Calculated properties

We ran PET-OMat-S+D3(BJ) (machine-learned potential) on trigonal MoSe₂Te₂W (P3m1) (under 4.5 GPa) and found that its volume is 21 Å³/atom. We ran MACE-MPA-0 (machine-learned potential) on orthorhombic AgCa (Cmcm) ((001) biaxial strain, ε = +1%) and found that its energy relative to the unstrained cell is 0.616 meV/atom and its mean in-plane stress, positive in tension is 0.355 GPa. When monoclinic MgSiO₃ (magnesium metasilicate) (C2/m) is calculated with GGA-PBEsol, the calculated band gap is 4.7 eV. In experiments on MgSiO3 (enstatite, Pbca), the band gap is 8.8 eV (300 K, normal-incidence specular reflectance). When SnGeSb4S8 (P1) is calculated with HSE06@PBE, the calculated smallest direct gap is 1.988 eV. When cubic CuTa (Pm3̄m) is calculated with GGA-PBE, the mean Fermi velocity is 3.706 10⁵ m/s. We ran HSE06 on an atomically thin sheet of PbO (plumbous oxide) and found that its electron affinity is 1.8 eV. When monoclinic Ge₃Pt₈Si₅ (Pm) is calculated with GGA-PBE (remark: doubtful: it includes the strain energy of another functional's geometry), the formation energy is -0.5 eV/atom. We ran MACE-MPA-0 (machine-learned potential) on hexagonal Hf₇N₈Zr (P6̄m2) and found that its volume is 12 Å³/atom. We ran r²SCAN on Mg2In2O5 (P63/mmc) (+2% biaxial strain in the (11-20) plane) and found that its volume is 13 Å³/atom. When LaScO3 (P3m1) is calculated with r²SCAN, the mean electron effective mass is 1.03 m_e. When orthorhombic GaIn₂N₇Sc₄ (Imm2) is calculated with revPBE, the calculated band gap is 1.2 eV. We ran Vashishta (force field) on triclinic SiO₂ (silicon(IV) oxide) (P1) ((001) biaxial strain, ε = +1%) and found that its energy relative to the unstrained cell is 0.531 meV/atom and its mean in-plane stress, positive in tension is 0.498 GPa. When tetragonal AgHf₂ (I4/mmm) is calculated with LDA, the density of states within about 0.2 eV of the Fermi level is 0.424 states/eV per atom and the mean Fermi velocity is 4.699 10⁵ m/s. We ran PBE+D4 on trigonal GaIn₃SSe₃ (P3m1) and found that its mean electron effective mass is 0.09 m_e. We ran GGA-PBEsol on tetragonal AuBiBr₆Cs₂ (P4/mmm) and found that its lattice constant a is 5.587 Å, its lattice constant c is 11.47 Å, its density is 5.341 g/cm³, its mean distance to the nearest neighbour is 2.984 Å, its shortest distance from Au to its first shell of neighbours is 2.793 Å and its longest distance from Au to its first shell of neighbours is 2.887 Å. When rock-salt CdS (Fm-3m) (+1.5% biaxial strain in the (001) plane) is calculated with MACE-MPA-0 (machine-learned potential), the lowest optical phonon at the zone centre (negative if imaginary) is 85.95 cm⁻¹.